Calculated properties

compound & system & theory & remark & reaction energy at infinite separation of the adsorbed species [eV] \\
\hline
reaction Al(hfac)(CH3)2* → Al(CH3)2* + hfac* on Al-terminated θ-CuAl2(001) & hfac: hexafluoroacetylacetonate & optB88-vdW//rev-vdW-DF2 & this method puts whole depositions too far uphill; the surface itself rearranges & 0.39 \\